{"formula": "intermetallic Pt₂CuAl₆", "sg": "P3̄m1", "case": "P = 6 GPa", "xc": "TPSS", "density of electronic states g(E) within roughly 0.2 eV on either side of the Fermi level [states/eV per atom]": 0.328}